crystal & case & method & remark & log10 of the reaction probability per collision from the gas (300 °C, if the layer doesn't block it) \\
\hline
reaction Cu(dmap)2* → Cu(dmap)* + dmap* on Al-terminated θ-CuAl2(001) precovered with 2.7 CH3CH(CH2)CH3 per nm² & 1.83 nm² cell, dmap: 1-dimethylamino-2-propoxide & harmonic transition-state theory on rev-vdW-DF2 & this method missed its lab check on clean surfaces' barriers; the surface itself rearranges; the layer rearranges into a higher form than its reference, and a lower one may exist; the search may have missed a lower arrangement of the layer; any barrier to entering the layer is left out; may be too fast, as any rise to the separated fragments isn't counted & 0.0 \\
dissociation of adsorbed SiH$_{2}$Cl$_{2}$ into adsorbed SiHCl$_{2}$ and H on the Cl-covered, Si-terminated Mo$_{3}$Si(110) surface (8.9 Cl nm⁻²) & in-plane cell area 1.35 nm² & harmonic transition-state theory on RPBE//rev-vdW-DF2 & the barrier may be too low, as DFT didn't follow the whole path & -32.7 \\
BH$_{3}$(ads) → BH$_{2}$(ads) + H(ads) on Me-amd-precovered (3.1 nm⁻²) Ru(0001) & 1.59 nm² cell, Me-amd: N,N'-dimethylacetamidinate & harmonic transition-state theory on RPBE//rev-vdW-DF2 & any barrier to entering the layer is left out & 0.0 \\
Si$_{3}$H$_{8}$* → SiH$_{3}$SiHSiH$_{3}$* + H* on NiSi(111) (Ni/Si-terminated) with 1.9 nm⁻² of preadsorbed acetylacetonate & 1.54 nm² cell, acac: acetylacetonate & harmonic transition-state theory on r2SCAN+rVV10//rev-vdW-DF2 & the same calculation in rev-vdW-DF2 missed its lab check on clean surfaces' barriers; any barrier to entering the layer is left out & -0.2 \\
the reaction SiH3N(CH3)2* → SiH2N(CH3)2* + H* on Co/Si-terminated CoSi(100) precovered with 1.9 (Cp) per nm² & 1.56 nm² cell & harmonic transition-state theory on r2SCAN+rVV10//rev-vdW-DF2 & the same calculation in rev-vdW-DF2 missed its lab check on clean surfaces' barriers; the slab's lower magnetic state isn't used; may be too fast, as any rise to the separated fragments isn't counted & 0.0 \\
elementary step Ni(CH$_{2}$CHCH$_{2}$)$_{2}$(ads) → Ni(CH$_{2}$CHCH$_{2}$)(CH$_{2}$CHCH)(ads) + H(ads) on N(CH$_{3}$)$_{2}$-precovered (2.9 nm⁻²) δ-Ni$_{2}$Si(100) with Ni termination, indexed in the b < a < c setting & in-plane cell area 1.05 nm² & harmonic transition-state theory on rev-vdW-DF2 & this method missed its lab check on clean surfaces' barriers; the layer rearranges into a higher form than its reference, and a lower one may exist; may be too fast, as any rise to the separated fragments isn't counted & 0.0 \\
the reaction Ir(cod)(Cp)* → Ir(Cp)* + cod* on Ir(211) precovered with 7.7 O per nm² & 1.82 nm² cell, cod: 1,5-cyclooctadiene & harmonic transition-state theory on r2SCAN+rVV10//rev-vdW-DF2 & the same calculation in rev-vdW-DF2 missed its lab check on clean surfaces' barriers; any barrier to entering the layer is left out; may be too fast, as any rise to the separated fragments isn't counted & 0.0 \\
dissociation of adsorbed Ta(CH$_{3}$)$_{3}$Cl$_{2}$ into adsorbed Ta(CH$_{2}$)(CH$_{3}$)$_{2}$Cl$_{2}$ and H on the Cl-covered, Si-terminated TaSi$_{2}$(10$\bar{1}$2) surface (7.9 Cl nm⁻²) & in-plane cell area 1.53 nm² & harmonic transition-state theory on RPBE//rev-vdW-DF2 & the surface itself rearranges; counts from the reactant's rearranged layer; the top may be too high, as its layer is in a higher form than the reactant's; may include a further rebuilding of the surface; may be too fast, as any rise to the separated fragments isn't counted & -35.2 \\
the reaction Al(CH3)3* → Al(CH3)2* + CH3* on Al-terminated RuAl(100) precovered with 13.0 F per nm² & 1.07 nm² cell & harmonic transition-state theory on r2SCAN+rVV10//rev-vdW-DF2 & the same calculation in rev-vdW-DF2 missed its lab check on clean surfaces' barriers; the surface itself rearranges; the layer rearranges into a higher form than its reference, and a lower one may exist; any barrier to entering the layer is left out; an earlier saddle may be higher & 0.0 \\
the reaction Ti(N(CH3)2)3(Cp)* → Ti(N(CH3)2)2(Cp)* + N(CH3)2* on Si-terminated C54-TiSi2(111) precovered with 3.3 N(CH3)2 per nm² & 1.82 nm² cell & harmonic transition-state theory on RPBE//rev-vdW-DF2 & may be too fast, as any rise to the separated fragments isn't counted & -33.9 \\
the reaction Si3H8* → SiH3SiH2* + SiH3* on Si-terminated tetragonal MoSi2(112) precovered with 6.5 Br per nm² & 1.24 nm² cell & harmonic transition-state theory on r2SCAN+rVV10//rev-vdW-DF2 & the same calculation in rev-vdW-DF2 missed its lab check on clean surfaces' barriers; the layer has a lower arrangement that the search missed; the barrier may be too high, as the path starts above the reactants' lowest state; the surface itself rearranges; the layer rearranges into a higher form than its reference, and a lower one may exist & -18.0 \\
CH$_{3}$CH(CH$_{3}$)OH(ad) → CH$_{3}$CH(CH$_{3}$)O(ad) + H(ad) on Cp/Rh(111) (Cp precoverage 1.9 × 10¹⁴ cm⁻²) & in-plane cell area 1.57 nm² & harmonic transition-state theory on r2SCAN+rVV10//rev-vdW-DF2 & the same calculation in rev-vdW-DF2 missed its lab check on clean surfaces' barriers; any barrier to entering the layer is left out; the slab's lower magnetic state isn't used; may be too fast, as any rise to the separated fragments isn't counted & -0.4 \\